With Boltzmann equation in PET-MAD, on a structure that the potential relaxed and DFT didn't, we obtain for yttrium orthoarsenate in I41/a, No. 88 (temperature: 300, grain: 20) a share of the lattice thermal conductivity that is tunnelling between modes at 300 K by the Boltzmann equation in a learned potential of 2 %, a share of the heat-carrying phonons' scattering that is by four-phonon collisions at 300 K by the Boltzmann equation in a learned potential of 3 %, a free path beyond which half of the heat is carried at 300 K by the Boltzmann equation in a learned potential of 29.5 nm and a mean lattice thermal conductivity in grains of 20 nm at 300 K by the Boltzmann equation in a learned potential of 4.97 W/(m K).
Calculations on Ba2ZrS4 in Cmce (temperature: 300) with Boltzmann equation in PET-MAD, on a structure that the potential relaxed and DFT didn't yield a share of the lattice thermal conductivity that is tunnelling between modes at 300 K by the Boltzmann equation in a learned potential of 27 %, a share of the heat-carrying phonons' scattering that is by four-phonon collisions at 300 K by the Boltzmann equation in a learned potential of 15 % and a free path beyond which half of the heat is carried at 300 K by the Boltzmann equation in a learned potential of 2.6 nm.
With Boltzmann equation in PET-MAD, on a structure that the potential relaxed and DFT didn't, we obtain for LaScS3 in Pnma, No. 62 (temperature: 300) a share of the lattice thermal conductivity that is tunnelling between modes at 300 K by the Boltzmann equation in a learned potential of 10 %, a share of the heat-carrying phonons' scattering that is by four-phonon collisions at 300 K by the Boltzmann equation in a learned potential of 6 % and a free path beyond which half of the heat is carried at 300 K by the Boltzmann equation in a learned potential of 38.1 nm.
With Boltzmann equation in PET-MAD, on a structure that the potential relaxed and DFT didn't, we obtain for RaIF in P4/nmm (temperature: 300) a share of the lattice thermal conductivity that is tunnelling between modes at 300 K by the Boltzmann equation in a learned potential of 10 %, a share of the heat-carrying phonons' scattering that is by four-phonon collisions at 300 K by the Boltzmann equation in a learned potential of 25 % and a free path beyond which half of the heat is carried at 300 K by the Boltzmann equation in a learned potential of 6.5 nm.